Computed values

| crystal | symmetry | method | G_Hill [GPa] | Young's modulus (Voigt–Reuss–Hill average) [GPa] | second-order elastic constant C11 [GPa] | second-order elastic constant C12 [GPa] | second-order elastic constant C44 [GPa] | ν_VRH |
|---|---|---|---|---|---|---|---|---|
| barium calcium scandium oxide (BaCaSc4O8) | F-43m, #216 | rigid-ion Morse (force field) | 27.79 | 77.82 | 147.9 | 120.9 | 44.83 | 0.400 |